DFT results

1. CdBe4S2Se3 [Imm2], +3% uniaxial strain along [010], other dimensions held: r2SCAN energy relative to the unstrained cell 6.990 meV/atom, uniaxial stress, positive in tension 4.024 GPa
2. ZnO [F-43m], (110)-plane biaxial strain: -0.8%: PBEsol energy relative to the unstrained cell 1.378 meV/atom, mean in-plane stress, positive in tension -1.664 GPa
3. rock-salt NaF [Fm-3m], +1.5% biaxial strain in the (111) plane: r2SCAN energy relative to the unstrained cell 1.472 meV/atom, mean in-plane stress, positive in tension 1.487 GPa
4. TaLiNa2S4 [P-42m], under uniaxial strain of -1% in the [100] direction: PBEsol energy relative to the unstrained cell 0.281 meV/atom, uniaxial stress, positive in tension -0.255 GPa
5. AlBP2 [P3m1], -2% uniaxial strain along [11-20]: PBEsol energy relative to the unstrained cell 3.839 meV/atom, uniaxial stress, positive in tension -3.953 GPa
6. Si [Ia-3], +3% uniaxial strain along [001], other dimensions held: TPSS energy relative to the unstrained cell 9.220 meV/atom, uniaxial stress, positive in tension 5.347 GPa
7. CsPSSe2 [Immm], under uniaxial strain of +1.6% in the [100] direction: r²SCAN+SOC energy relative to the unstrained cell 0.644 meV/atom, uniaxial stress, positive in tension 0.364 GPa
8. Ni6CuNb [Cmmm], (001)-plane biaxial strain: -2%: PET-OMAD-S (machine-learned potential) energy relative to the unstrained cell 10.35 meV/atom, mean in-plane stress, positive in tension -7.338 GPa